First-principles data

(2×2)-O/Ru(0001) (0.25 ML, hcp hollow), surface Ru atom (bonded to H, O and 9 Ru, and to O of the adsorbate; 1.1 Å below the adsorbate-free surface's top heavy atom) beside the adsorbed product of the step MeOH → OMe* + H* (MeOH dissociates at a bond to H), at a coverage of 0.99/nm²
functional: PBEsol ΔSCF on r2SCAN+rVV10 geometries
remark: the product may have lower forms
Ru 3d5/2 core-level binding energy relative to EF (calibrated against one experimental peak): 280.25 eV
Ru 3d5/2 relative binding energy (substrate line set to zero): 0.25 eV